| formula | space group | system | functional | remark | result |
|---|---|---|---|---|---|
| RhIrMo2 | #139 | - | MACE-MPA-0 (machine-learned potential) | - | formation energy per atom -0.23 eV atom⁻¹ |
| Ge3Si7 | #44 | - | r2SCAN | - | frequency of the lowest Γ-point optical mode (negative values denote imaginary frequencies) 84.75 cm-1 |
| AgCo3Mo2 | #187 | - | PBEsol | - | mean atomic volume 13.0 Å³/atom |
| Al2PtSrSi | #107 | - | r2SCAN | - | bulk resistivity × MFP, c direction 20.40 10⁻¹⁶ Ω m² |
| K3As | #194 | lattice fixed to that of K3P | HSE06 | - | calculated minimum vertical band gap 0.861 eV |
| PdZrMg2 | #123 | - | PBEsol | doubtful | mean carrier speed at the Fermi energy 3.279 10⁵ m/s |
| Cu2ZnGeS3Te | Cm | +3% shear strain between [001] and [010] | SevenNet-l3i5+D3(BJ) (machine-learned potential) | without LO-TO splitting | ω_max(Γ) 338 cm-1 |
| Ge2Sn3S7Se3 | #156 | lattice fixed to that of Ti2Sn3S7Se3 | rVV10 | without LO-TO splitting | ω_max(Γ) 341 cm-1 |
| Co3Ti2 | #139 | lattice fixed to that of Fe2Co3 | LDA | - | calculated bandgap 0.00 eV |
| GeSi7 | #115 | - | LAK | - | mean atomic volume 20.8 Å³/atom |
| TiSn2Te6 | #148 | - | rVV10 | doubtful: it relaxed to a cell whose proportions differ from the given one's by over 8% | mean atomic volume 31.7 Å³/atom |
| ZnMgCd4Se5Te | #8 | (001) biaxial strain, ε = -1% | r²SCAN0+SOC | - | mean atomic volume 27.9 Å³/atom |